crystal  case  functional  remark  result
SiH2(NMe2)2 adsorbed on Si(111), with one H on each top Si atom  0.87 intact molecules per nm²  r2SCAN+rVV10  -  shortest nonbonded H···H distance between adsorbate and surface 2.39 Å; largest change in C-H bond length on adsorption 0.011 Å; largest change in Si-H bond length on adsorption -0.010 Å
Zr(NEtMe)4 adsorbed on GaN(0001), with NH2 on three in four of the top Ga atoms and NH3 on the rest  0.95 intact molecules per nm²  r2SCAN+rVV10  the slab has an unscreened polarization field  shortest nonbonded H···H distance between adsorbate and surface 2.12 Å; largest change in Zr-N bond length on adsorption 0.035 Å; maximum change in C–C bond length upon adsorption 0.010 Å